Computed values

ordered NbW0.5Mo0.5S4 (Pm, monoclinic); OFR2; density of states within about 0.4 eV of the Fermi level: 0.483 states/eV per atom
Cu3Ag2 (P4/mmm, tetragonal); EAM (force field); volume: 13.9 Å³/atom